DFT results

r²SCAN predicts that NaBa$_{7}$W$_{8}$O$_{32}$(001) [I$\bar{4}$, no. 82] has a surface energy of 0.40 J/m2. r²SCAN predicts that tetragonal silver indium sulfide has a computed least direct gap of 0.82 eV. When AgInS2 (I-42d) is measured, the band gap is 1.9 eV (chalcopyrite, direct, at unspecified low temperature, electroreflectance). the study of adsorption in HSE06 (starting from r2SCAN+rVV10's structures) predicts that the (010) facet of Sc$_{2}$Te$_{3}$ (scandium(III) telluride) [Fddd, no. 70] has an adsorption energy of O by HSE06 of 0.61 eV, an adsorption energy of S by HSE06 of -0.25 eV and an adsorption energy of O less that of S by HSE06 of 0.857 eV. r²SCAN gives the (010) surface of RbGdMo2O8 [Pbcn] a surface energy of 0.23 J/m2. r²SCAN predicts that Mg$_{3}$Ir$_{4}$Sn [Pmmm, no. 47] has a volume of 15.2 Å³/atom. r²SCAN gives a neutral Ir vacancy in Y5Ir3 [P4/ncc] (Ir-rich) a defect formation energy of 2.28 eV. r²SCAN predicts that Pd$_{3}$Pt$_{4}$ [P6$_{3}$/m, no. 176] has a net moment of 0.00 μB/atom. the study of adsorption in HSE06 (starting from r2SCAN's structures) predicts that BaInAlTe$_{4}$(100) [P4/nbm, no. 125] has an adsorption energy of H by HSE06 of 1.36 eV. r²SCAN gives Ca$_{2}$Pd$_{2}$Cd [Immm, no. 71] an energy of formation of -0.68 eV/atom. r²SCAN predicts that Ba$_{3}$SrO$_{4}$ [Pm$\bar{3}$m, no. 221] has a volume of 20.4 Å³/atom. r2SCAN+rVV10 gives Ti$_{2}$V$_{4}$O$_{9}$ [P$\bar{3}$c1, no. 165] a largest atomic moment of 1.66 μB, a magnetisation of 0.00 T and a lead of parallel spins over the best other order of -118 meV per magnetic atom. r²SCAN predicts that Y3Mo(PO4)4 [P1] (remark: the magnetic order is undecided) has a net moment of 0.12 μB/atom. r2SCAN+rVV10 predicts that InGaSe$_{3}$ [P6$_{1}$, no. 169] has a density of 5.27 g/cm³, an energy above competing phases of -10 meV/atom and a cohesive energy of 3.45 eV/atom. r2SCAN+U gives Nd$_{3}$Fe$_{3}$Sc$_{2}$O$_{12}$ [Ia$\bar{3}$d, no. 230] a shear modulus of 72 GPa and a Young's modulus of 187 GPa. HSE predicts that PbGeO$_{4}$ [I4$_{1}$/a, no. 88] has a computed band gap of 1.22 eV. r2SCAN+U+rVV10 predicts that USb2O6 [C2/m] has an energy of formation of -2.32 eV/atom. HSE gives InAl$_{2}$N$_{3}$ [Cmc2$_{1}$, no. 36] a computed band gap of 3.51 eV. the study of doping limits (r2SCAN, against HSE06's band edges) gives quartz-type gallium arsenate a p-type doping limit above the valence-band top of 1.77 eV. r2SCAN+rVV10 predicts that Ag$_{2}$S (silver sulfide) [Cmcm, no. 63] has a bulk modulus of 46 GPa. HSE06+D3 gives Pd$_{8}$SiSe$_{15}$O$_{40}$ [P1, no. 1] a volume of 14.3 Å³/atom. DD-RSH-CAM with spin-orbit coupling gives Mg$_{3}$ZnS$_{4}$ [P$\bar{4}$3m, no. 215] a computed band gap of 5.07 eV. r2SCAN+rVV10 predicts that BaPtBi(0001) [P$\bar{6}$m2, no. 187] has a surface energy of 0.85 J/m2. HSE predicts that Bi$_{3}$AsTe$_{6}$ [R3m, no. 160] has a computed band gap of 0.65 eV. the study of a defect (r2SCAN+rVV10, against HSE06's band edges, with one trapped carrier's self-interaction removed) gives substitutional copper on the magnesium site (Cu$_{\mathrm{Mg}}$) in Mg$_{4}$TeSe$_{2}$S [P$\bar{4}$m2, no. 115] a defect's formation energy in mid-gap, under the growth that favours it of 0.55 eV.